Calculated properties

compound  space group  case  method  result
trigonal K2GeH6  No. 164  with the lattice vectors of K2SiH6  HSE06  theoretical band-gap energy 1.7 eV
monoclinic Ga6SbAs5  No. 8  -  PBEsol  lowest optical-branch frequency at the BZ center (negative for an imaginary mode) 46.60 cm^-1